Q: What does r2SCAN+rVV10 give for an O atom (in C4H13N2OZr; bonded to H and Zr; accepting an H bond from O) of the adsorbed product of the step O-Zr(NMe2)3* + H2O → O-Zr(NMe2)2(OH)* + HNMe2 (earlier: Zr(NMe2)4 binds at O-H and loses NMe2 as HNMe2) on (101) surface of α-cristobalite SiO2 with a single-silanol density of 4.9 nm⁻² (coverage 0.61 per nm²) (remark: the product may have lower forms)?
A: The bond distance R(O–H) is 0.96 Å, the bond distance R(O–Zr) is 2.07 Å, the H-bond distance as acceptor, measured to the H on the donor O is 1.83 Å and the height relative to the topmost heavy atom of the surface before adsorption is 1.5 Å.